Calculated properties

HfV2WN2 (P4mm), (110) surface, 8.7 Å film by r2SCAN -> work function Φ 3.74 eV
Ag5Sn, (010) film, about 9 Å thick ({110} on the underlying cubic axes), with Au for the outermost Ag by HSE06 -> work function Φ 4.51 eV